Within r2SCAN+rVV10, TiO$_2$:Sn (rutile, 4 Sn_Ti in 8 f.u.) (one quasi-random cell, stress-free) (remark: not checked against measurements) is found to have a relative energy vs. 0.5 rutile TiO$_2$ + 0.5 rutile SnO$_2$ of 82.2 meV per formula unit.
Within HSE06 on r2SCAN+rVV10 geometries, a periodic (110) heterostructure of rutile-structured TiO$_2$ and SnO$_2$ (1 and 1 cation planes in turn, stress-free) (remark: not checked against measurements) is found to have a relative energy vs. 0.5 rutile TiO$_2$ + 0.5 rutile SnO$_2$ of 82.8 meV per formula unit.